Simulation summary

Crystal & Symmetry & Method & Density [g/cm³] & Energy above competing phases [meV/atom] & States at Fermi level [per eV per atom] \\
\hline
Mg13Ag12Al4Ge16 & I-43m & GGA-PBEsol & 5.18 & 160 & 0.40 \\